Q: What does r2SCAN give for a-Fe–Sc–B (68 at.% Fe, 7 at.% Sc and 25 at.% B) (remark: a learned potential made the glass; the density missed its lab check)?
A: The mean coordination by solid-angle shells is 11.845 and the mean bond length by solid-angle shells is 2.477 Å.

Task: estimate the r2SCAN result for a-Fe–Mo–B (70 at.% Fe, 12 at.% Mo and 18 at.% B) (remark: a learned potential made the glass; the density missed its lab check).
Answer: mean coordination by solid-angle shells 12.355 and mean bond length by solid-angle shells 2.521 Å